Zr(CH3C(CH2)CH3)I3 adsorbed on Al-terminated D023-ZrAl3(110)
functional: RPBE//rev-vdW-DF2
remark: the same calculation in rev-vdW-DF2 missed its lab check
formation energy (against Zr(s), CH4(g), HI(g) and H2(g)): -1.12 eV

HfO2 [Pca21], Si on Hf's site next to interstitial O, charge +2, at a 3-fold site of O, C1 symmetry, local vibrational mode: the 2nd highest of 4
functional: DFT-r2SCAN
remark: its lab check passed, but had no case like this
isotope shift of the harmonic wavenumber (³⁰Si in place of ²⁸Si at the defect's Si): -9.7 cm-1
isotope shift of the harmonic wavenumber (¹⁸O in place of ¹⁶O at an O 1.66 Å from the defect's Si): -9.9 cm-1